Computed values

When rhombohedral Sc8Ge3AsTe4 (space group R-3m) is calculated with r2SCAN meta-GGA, the bandwidth of hyperbolic dispersion is 0.00 eV and the ⟨ε2^inter⟩ (800–2500 nm) is 8.3. We ran r2SCAN meta-GGA on tetragonal LaCu9Zn2 (space group I41/amd) and found that its bandwidth of hyperbolic dispersion is 0.00 eV and its ⟨ε2^inter⟩ (800–2500 nm) is 59. We ran r2SCAN meta-GGA on tetragonal ScSn2 (space group I41/amd) and found that its bandwidth of hyperbolic dispersion is 0.00 eV and its ⟨ε2^inter⟩ (800–2500 nm) is 51. When tetragonal Y3Cu2Zn (space group P4/mmm) is calculated with r2SCAN meta-GGA, the bandwidth of hyperbolic dispersion is 0.00 eV and the ⟨ε2^inter⟩ (800–2500 nm) is 32.